Calculated properties

MoIr₂Cu (space group I4/mmm, tetragonal) was studied in r²SCAN, where its electronic DOS in a window of about ±0.2 eV centered on the Fermi energy equals 0.482 states/eV per atom, its Fermi-surface average of vF equals 5.523 10⁵ m/s, its isotropic shear modulus μ (Hill approximation) equals 126.8 GPa, its Young's modulus (Voigt–Reuss–Hill average) equals 333.9 GPa, its C11 equals 400.8 GPa and its C12 equals 247.1 GPa.
Within B3LYP, B1 BaSe is found to have a computed direct band gap of 3.503 eV. In the lab, BaSe (Fm-3m) shows a smallest direct gap of 3.66 eV (NaCl structure, 2 K, at X).
Be₂Cd₂STe₃ (space group Pmm2, orthorhombic) was studied in EV93, where its hole conductivity effective mass (directional harmonic mean) equals 0.351 mₑ.
AuCoP (space group P4/nmm, tetragonal) (with the lattice vectors of RhCoP) was studied in r²SCAN+rVV10, where its electronic DOS in a window of about ±0.2 eV centered on the Fermi energy equals 0.716 states/eV per atom.
CaAuSi₂ (space group P6₃/mmc, hexagonal) was studied in MACE-MPA-0 (machine-learned potential) (remark: without LO-TO splitting), where its highest-frequency Γ mode without LO–TO splitting equals 244 cm^-1.
KAlSbH (space group R3m, rhombohedral) (biaxially strained by +1% in the (0001) plane) was studied in WC, where its energy difference ΔE with respect to the unstrained lattice equals 1.361 meV atom⁻¹ and its half-trace of the in-plane stress tensor (compression negative) equals 0.827 GPa.
HfRuRhGa (space group F-43m) (+1.5% biaxial strain in the (001) plane) was studied in rev-vdW-DF2, where its cell volume per atom equals 15.4 Å³ per atom.
Hf₂Zr₂CN₃ (space group Cmmm, orthorhombic) was studied in r²SCAN+SOC, where its cell volume per atom equals 12.1 Å³ per atom.
Cs₃Ag₂Cl₂Br₃ (space group I4/mmm, tetragonal) (-1% [110] uniaxial strain) was studied in AM05, where its computed energy band gap equals 2.11 eV.
MgCd₃Hg₂S₆ (space group P3m1, trigonal) (+1.6% [112̄0] uniaxial strain) was studied in SevenNet-l3i5+D3(BJ) (machine-learned potential), where its energy difference ΔE with respect to the unstrained lattice equals 0.727 meV atom⁻¹ and its applied uniaxial stress (σ > 0 for tension) equals 0.583 GPa.
Al₂SeSCl₂ (space group Pm, monoclinic) was studied in rSCAN (remark: doubtful: it includes the strain energy of another functional's geometry), where its mixing energy relative to AlSCl and AlSeCl in the P3m1 structure equals 2.521 meV atom⁻¹.
Within TM, BaSrAgBi (space group F-43m) is found to have a ΔEf of -0.61 eV/atom.